Simulation summary

Q: What does r2SCAN+rVV10 give for AlBa3O3NHF (Pnma, #62)?
A: The density ρ is 5.47 g/cm³, the decomposition energy (negative if stable) is 27 meV atom⁻¹ and the E_coh is 5.36 eV atom⁻¹.

Q: What does r2SCAN+rVV10 give for ordered Ga0.5Al1.5Te3 (P2_1, #4)?
A: The density ρ is 4.59 g/cm³, the decomposition energy (negative if stable) is 7 meV atom⁻¹ and the E_coh is 3.41 eV atom⁻¹.

Task: estimate the DFT-r2SCAN result for KVO5Se (P2_1, #4).
Answer: density ρ 2.86 g/cm³, decomposition energy (negative if stable) 53 meV atom⁻¹ and E_coh 4.61 eV atom⁻¹

Q: What does r2SCAN+U give for RbPuCl6 (P-31c)?
A: The density ρ is 3.31 g/cm³ and the decomposition energy (negative if stable) is 60 meV atom⁻¹.